Computed values

Ti<sub>4</sub>SeS<sub>7</sub>, two-dimensional crystal, uniaxial Δa/a<sub>0</sub> = -1.5%, with a the shortest lattice vector by DFT-LDA -> work function 5.79 eV
HfZrBi<sub>2</sub>Br<sub>2</sub>, two-dimensional crystal, ε<sub>biax</sub> = +1.5% in plane by DFT (PBE) -> work function 4.26 eV
NbWS<sub>2</sub>Se<sub>2</sub>, two-dimensional crystal, uniaxial Δa/a<sub>0</sub> = -1%, with a the shortest lattice vector by DFT (PBEsol) (remark: doubtful) -> work function 5.43 eV
MoReSe<sub>4</sub>, two-dimensional crystal, in the MoReS<sub>4</sub> lattice by DFT (PBE) -> work function 4.24 eV
GeZrBi<sub>2</sub>Br<sub>2</sub>, two-dimensional crystal, in the HfZrBi<sub>2</sub>Br<sub>2</sub> lattice by DFT (PBE) -> work function 4.16 eV
molybdenum disulfide, two-dimensional crystal, ε<sub>biax</sub> = -2% in plane by r2SCAN meta-GGA -> work function 5.85 eV
C, sheet, +0.5% biaxial strain in its plane by DFT (PBEsol) -> work function 4.35 eV
TaMoSe<sub>4</sub>, two-dimensional crystal, uniaxially strained in-plane by +2%, normal to a shortest lattice vector by DFT-LDA -> work function 5.70 eV